First-principles data

monoclinic B6Sb5As (Cm, No. 8) by DFT-PBEsol => mean interatomic distance between arsenic and its 4 nearest neighbouring atoms 2.105 Å, mean interatomic distance between antimony and its 4 nearest neighbouring atoms 2.261 Å